Simulation summary

interstitial H in amorphous In-Sn-Zn oxide (In:Sn:Zn = 4:1:1), mean over sites
functional: HSE06 (relaxed in HSE06)
remark: a learned potential made the glass; probably too shallow; leaves out levels buried in the valence band, so may be too shallow
filled Kohn-Sham level of H relative to the conduction band minimum (charge -1): -1.50 eV

wurtzite cadmium sulfide, Bi_S center
functional: r²SCAN+rVV10 with HSE06 band edges
remark: such peaks were too low in GaN; this method missed its lab check on levels
emission peak if radiative (hole capture at charge -1): 1.12 eV